{"formula": "Zr3WN6", "sg": "Cmc2_1, no. 36", "case": "Mo substituting for W (Mo_W), 1/4 substitution", "xc": "HSE06 hybrid DFT", "remark": "doubtful: it includes the strain energy of another functional's geometry", "energy of substitution [eV]": 0.3}
{"formula": "ZnInGeAs3", "sg": "Cm, no. 8", "case": "Ga substituting for Zn (Ga_Zn), 1/6 substitution", "xc": "r2SCAN meta-GGA", "energy of substitution [eV]": 0.2}
{"formula": "U3As4", "sg": "I-43d, no. 220", "case": "Sb substituting for As (Sb_As), 1/16 substitution", "xc": "rVV10", "remark": "doubtful: it includes the strain energy of another functional's geometry", "energy of substitution [eV]": 1.1}
{"formula": "TaSi2C3", "sg": "Cm, no. 8", "case": "Sc substituting for Ta (Sc_Ta) (site 2 of 2), 1/6 substitution", "xc": "r2SCAN+SOC", "energy of substitution [eV]": -1.4}